DFT results

1. monoclinic C5H10ErNO8 (space group P2_1): r²SCAN+rVV10 DOS effective mass md* of the conduction band 6.1 m0, effective density of states at the conduction band edge at 300 K 3.8e+20 per cm³, energy separation to the next conduction band 0.00 eV, effective mass of a hole (m*h) 13 m0, density-of-states mass md* for holes 12 m0, Nv at 300 K 1.1e+21 per cm³
2. C12H21BrO3 (space group P-1): r²SCAN+rVV10 DOS effective mass md* of the conduction band 4.8 m0, effective density of states at the conduction band edge at 300 K 2.6e+20 per cm³, energy separation to the next conduction band 0.15 eV, effective mass of a hole (m*h) 19 m0, density-of-states mass md* for holes 11 m0, Nv at 300 K 9.4e+20 per cm³
3. monoclinic Fr2(OH)Br (space group P2_1/m): r²SCAN+rVV10 DOS effective mass md* of the conduction band 0.32 m0, effective density of states at the conduction band edge at 300 K 4.5e+18 per cm³, energy separation to the next conduction band 1.07 eV, effective mass of a hole (m*h) 4.4 m0, density-of-states mass md* for holes 9.4 m0, Nv at 300 K 7.2e+20 per cm³
4. Cd(NH3)2Br2 (space group C2/m): r²SCAN+rVV10 DOS effective mass md* of the conduction band 0.34 m0, effective density of states at the conduction band edge at 300 K 4.9e+18 per cm³, energy separation to the next conduction band 2.24 eV, effective mass of a hole (m*h) 1.9 m0, density-of-states mass md* for holes 5.6 m0, Nv at 300 K 3.4e+20 per cm³
5. orthorhombic Pr2NCl3 (space group Ibam): r2SCAN DOS effective mass md* of the conduction band 2.5 m0, effective density of states at the conduction band edge at 300 K 1e+20 per cm³, energy separation to the next conduction band 0.00 eV, effective mass of a hole (m*h) 3.2 m0, density-of-states mass md* for holes 7.6 m0, Nv at 300 K 5.2e+20 per cm³
6. rhombohedral Rb3CeDy3Se8 (space group R-3m): r²SCAN+rVV10 DOS effective mass md* of the conduction band 29 m0, effective density of states at the conduction band edge at 300 K 3.9e+21 per cm³, energy separation to the next conduction band 0.17 eV, effective mass of a hole (m*h) 1.1 m0, density-of-states mass md* for holes 2.3 m0, Nv at 300 K 8.7e+19 per cm³
7. MgAl2Te4 (space group R-3m): r²SCAN+rVV10 DOS effective mass md* of the conduction band 1.4 m0, effective density of states at the conduction band edge at 300 K 4.1e+19 per cm³, energy separation to the next conduction band 0.17 eV, effective mass of a hole (m*h) 1.7 m0, density-of-states mass md* for holes 5.8 m0, Nv at 300 K 3.5e+20 per cm³
8. triclinic LiPuH2Cl8 (space group P-1): r²SCAN+rVV10 DOS effective mass md* of the conduction band 25 m0, effective density of states at the conduction band edge at 300 K 3.1e+21 per cm³, CB1–CB2 separation within the CBM spin channel 0.24 eV, effective mass of a hole (m*h) 9.1 m0, density-of-states mass md* for holes 10 m0, Nv at 300 K 8.2e+20 per cm³
9. orthorhombic Ba3CaSi2 (space group Ibam): r2SCAN DOS effective mass md* of the conduction band 0.24 m0, effective density of states at the conduction band edge at 300 K 2.9e+18 per cm³, energy separation to the next conduction band 0.63 eV, effective mass of a hole (m*h) 0.48 m0, density-of-states mass md* for holes 0.58 m0, Nv at 300 K 1.1e+19 per cm³
10. rhombohedral RbNaI2 (space group R-3m): r²SCAN+rVV10 DOS effective mass md* of the conduction band 0.31 m0, effective density of states at the conduction band edge at 300 K 4.4e+18 per cm³, energy separation to the next conduction band 1.42 eV, effective mass of a hole (m*h) 2.7 m0, density-of-states mass md* for holes 5.0 m0, Nv at 300 K 2.8e+20 per cm³
11. RbNaBeBr4 (space group P21/m): r²SCAN+rVV10 DOS effective mass md* of the conduction band 0.34 m0, effective density of states at the conduction band edge at 300 K 5.1e+18 per cm³, energy separation to the next conduction band 1.31 eV, effective mass of a hole (m*h) 2.5 m0, density-of-states mass md* for holes 3.5 m0, Nv at 300 K 1.7e+20 per cm³
12. tetragonal BaHfS3 (space group P4/mbm): r2SCAN DOS effective mass md* of the conduction band 0.77 m0, effective density of states at the conduction band edge at 300 K 1.7e+19 per cm³, energy separation to the next conduction band 0.00 eV, effective mass of a hole (m*h) 0.81 m0, density-of-states mass md* for holes 1.6 m0, Nv at 300 K 5e+19 per cm³
13. K2SnBr6 (space group P21/c): r²SCAN+rVV10 DOS effective mass md* of the conduction band 0.62 m0, effective density of states at the conduction band edge at 300 K 1.2e+19 per cm³, energy separation to the next conduction band 0.67 eV, effective mass of a hole (m*h) 3.5 m0, density-of-states mass md* for holes 7.3 m0, Nv at 300 K 5e+20 per cm³
14. monoclinic FrCo3O6 (space group C2/m): r²SCAN+U DOS effective mass md* of the conduction band 16 m0, effective density of states at the conduction band edge at 300 K 1.5e+21 per cm³, CB1–CB2 separation within the CBM spin channel 0.16 eV, effective mass of a hole (m*h) 3.1 m0, density-of-states mass md* for holes 5.2 m0, Nv at 300 K 2.9e+20 per cm³
15. tetragonal Cm2PoO2 (space group I4/mmm): r2SCAN DOS effective mass md* of the conduction band 3.3 m0, effective density of states at the conduction band edge at 300 K 1.5e+20 per cm³, CB1–CB2 separation within the CBM spin channel 0.70 eV, effective mass of a hole (m*h) 0.46 m0, density-of-states mass md* for holes 2.4 m0, Nv at 300 K 9.5e+19 per cm³
16. monoclinic Na3FeSiO4(BO3) (space group P2_1/m): r²SCAN+U DOS effective mass md* of the conduction band 18 m0, effective density of states at the conduction band edge at 300 K 2e+21 per cm³, CB1–CB2 separation within the CBM spin channel 0.00 eV, effective mass of a hole (m*h) 1.9 m0, density-of-states mass md* for holes 7.5 m0, Nv at 300 K 5.1e+20 per cm³
17. CsLaCoCl6 (space group C2): r²SCAN+U+rVV10 DOS effective mass md* of the conduction band 15 m0, effective density of states at the conduction band edge at 300 K 1.5e+21 per cm³, CB1–CB2 separation within the CBM spin channel 0.59 eV, opposite-spin CB edge relative to the overall CB minimum 1.26 eV, effective mass of a hole (m*h) 12 m0, density-of-states mass md* for holes 8.8 m0
18. Na3Ni5O10 (space group P-1): r²SCAN+U DOS effective mass md* of the conduction band 3.7 m0, effective density of states at the conduction band edge at 300 K 1.8e+20 per cm³, CB1–CB2 separation within the CBM spin channel 0.04 eV, effective mass of a hole (m*h) 28 m0, density-of-states mass md* for holes 17 m0, Nv at 300 K 1.7e+21 per cm³
19. rhombohedral H2Si2O3 (space group R-3): r²SCAN+rVV10 DOS effective mass md* of the conduction band 1.4 m0, effective density of states at the conduction band edge at 300 K 4.1e+19 per cm³, energy separation to the next conduction band 0.58 eV, effective mass of a hole (m*h) 12 m0, density-of-states mass md* for holes 7.2 m0, Nv at 300 K 4.9e+20 per cm³
20. monoclinic Na3Tm2ScTe6 (space group C2/m): r²SCAN+rVV10 DOS effective mass md* of the conduction band 1.5 m0, effective density of states at the conduction band edge at 300 K 4.4e+19 per cm³, energy separation to the next conduction band 0.20 eV, effective mass of a hole (m*h) 0.47 m0, density-of-states mass md* for holes 1.0 m0, Nv at 300 K 2.5e+19 per cm³
21. CaCr2O7 (space group P21): r2SCAN DOS effective mass md* of the conduction band 19 m0, effective density of states at the conduction band edge at 300 K 2.2e+21 per cm³, energy separation to the next conduction band 0.00 eV, effective mass of a hole (m*h) 20 m0, density-of-states mass md* for holes 14 m0, Nv at 300 K 1.3e+21 per cm³
22. orthorhombic SrErCuTe3 (space group Cmcm): r²SCAN+rVV10 DOS effective mass md* of the conduction band 0.62 m0, effective density of states at the conduction band edge at 300 K 1.2e+19 per cm³, energy separation to the next conduction band 0.32 eV, effective mass of a hole (m*h) 0.54 m0, density-of-states mass md* for holes 0.73 m0, Nv at 300 K 1.6e+19 per cm³
23. monoclinic Eu(NO3)(OH)2 (space group P2_1): r²SCAN+rVV10 DOS effective mass md* of the conduction band 29 m0, effective density of states at the conduction band edge at 300 K 4e+21 per cm³, CB1–CB2 separation within the CBM spin channel 0.00 eV, effective mass of a hole (m*h) 38 m0, in-plane hole effective mass 37 m0, density-of-states mass md* for holes 20 m0
24. monoclinic P2Se (space group C2/m): r²SCAN+rVV10 DOS effective mass md* of the conduction band 2.4 m0, effective density of states at the conduction band edge at 300 K 9.4e+19 per cm³, energy separation to the next conduction band 0.58 eV, effective mass of a hole (m*h) 0.51 m0, density-of-states mass md* for holes 0.87 m0, Nv at 300 K 2e+19 per cm³
25. triclinic Bi3NbO7 (space group P-1): r2SCAN DOS effective mass md* of the conduction band 2.7 m0, effective density of states at the conduction band edge at 300 K 1.1e+20 per cm³, energy separation to the next conduction band 0.23 eV, effective mass of a hole (m*h) 1.1 m0, density-of-states mass md* for holes 1.4 m0, Nv at 300 K 4e+19 per cm³
26. triclinic V3O4F2 (space group P-1): r²SCAN+U DOS effective mass md* of the conduction band 3.4 m0, effective density of states at the conduction band edge at 300 K 1.6e+20 per cm³, CB1–CB2 separation within the CBM spin channel 0.05 eV, opposite-spin CB edge relative to the overall CB minimum 1.30 eV, effective mass of a hole (m*h) 3.9 m0, density-of-states mass md* for holes 3.5 m0
27. trigonal NaCoScCl6 (space group P-31c): r²SCAN+U DOS effective mass md* of the conduction band 19 m0, effective density of states at the conduction band edge at 300 K 2.2e+21 per cm³, CB1–CB2 separation within the CBM spin channel 0.00 eV, opposite-spin CB edge relative to the overall CB minimum 0.65 eV, effective mass of a hole (m*h) 7.1 m0, density-of-states mass md* for holes 11 m0
28. hexagonal LaMgAl11O19 (space group P6_3mc): r2SCAN DOS effective mass md* of the conduction band 30 m0, effective density of states at the conduction band edge at 300 K 4e+21 per cm³, energy separation to the next conduction band 0.00 eV, effective mass of a hole (m*h) 2.0 m0, density-of-states mass md* for holes 3.6 m0, Nv at 300 K 1.7e+20 per cm³
29. orthorhombic Rb2PdWS4 (space group Fddd): r²SCAN+rVV10 DOS effective mass md* of the conduction band 2.0 m0, effective density of states at the conduction band edge at 300 K 7.3e+19 per cm³, energy separation to the next conduction band 0.00 eV, effective mass of a hole (m*h) 1.8 m0, density-of-states mass md* for holes 2.7 m0, Nv at 300 K 1.1e+20 per cm³
30. C13H13N3OS (space group P21): r²SCAN+rVV10 DOS effective mass md* of the conduction band 14 m0, effective density of states at the conduction band edge at 300 K 1.4e+21 per cm³, energy separation to the next conduction band 0.00 eV, effective mass of a hole (m*h) 5.4 m0, density-of-states mass md* for holes 5.3 m0, Nv at 300 K 3e+20 per cm³
31. monoclinic Fe3Am(BO3)4 (space group C2): r²SCAN+U DOS effective mass md* of the conduction band 14 m0, effective density of states at the conduction band edge at 300 K 1.4e+21 per cm³, CB1–CB2 separation within the CBM spin channel 0.63 eV, density-of-states mass md* for holes 18 m0, Nv at 300 K 1.9e+21 per cm³, E(VB) − E(VB−1) in the spin channel of the valence-band maximum 0.08 eV
32. hexagonal KV3O6(SeO3)2 (space group P6_3): r2SCAN DOS effective mass md* of the conduction band 15 m0, effective density of states at the conduction band edge at 300 K 1.5e+21 per cm³, energy separation to the next conduction band 0.00 eV, effective mass of a hole (m*h) 4.7 m0, density-of-states mass md* for holes 14 m0, Nv at 300 K 1.3e+21 per cm³